Simulation summary

ωB97X-V predicts that a gas-phase ligand-exchange intermediate (reactants W(CH<sub>3</sub>)<sub>3</sub>Br<sub>2</sub> + Al(CH<sub>3</sub>)<sub>3</sub>, products W(CH<sub>3</sub>)<sub>4</sub>Br + Al(CH<sub>3</sub>)<sub>2</sub>Br) (doublet, with both the old and the new bonds) has a W-Br distance (bond that the reaction breaks) of 2.85 Å, a W-Br Mayer bond order (bond that the reaction breaks) of 0.43, a Al-C distance (bond that the reaction breaks) of 2.19 Å, a Al-C Mayer bond order (bond that the reaction breaks) of 0.48, a W-C distance (bond that the reaction forms) of 2.27 Å and a W-C Mayer bond order (bond that the reaction forms) of 0.73.

ωB97X-D3(BJ) predicts that the gas-phase protolysis WBr3I2 + HI → WBr2I3 + HBr has a W-Br distance (reacting bond in the first reactant) of 2.35 Å, a W-Br Mayer bond order (reacting bond in the first reactant) of 1.23, a Hirshfeld charge on the W in the first reactant of 0.32 e, a H-I distance (reacting bond in the second reactant) of 1.61 Å and a H-I Mayer bond order (reacting bond in the second reactant) of 0.99.